DFT results

Task: estimate the r²SCAN+rVV10 result for cubic Bi4Ca12N3S (space group Im-3m).
Answer: reflectance (450 nm) 35 %, reflectance (550 nm) 32 %, reflectance (633 nm) 28 % and reflectance (650 nm) 27 %

Task: estimate the r2SCAN meta-GGA result for orthorhombic Mg-Pd-Bi compound Mg2Pd5Bi (space group Pbam).
Answer: reflectance (450 nm) 56 %, reflectance (550 nm) 64 %, reflectance (633 nm) 65 % and reflectance (650 nm) 65 %

Task: estimate the r2SCAN meta-GGA result for Heusler AlMnRh2.
Answer: reflectance (450 nm) 50 %, reflectance (550 nm) 51 %, reflectance (633 nm) 51 % and reflectance (650 nm) 52 %

Task: estimate the r²SCAN+rVV10 result for Sr2MgPd4Bi3 (space group P-4m2).
Answer: reflectance (450 nm) 32 %, reflectance (550 nm) 52 %, reflectance (633 nm) 56 % and reflectance (650 nm) 57 %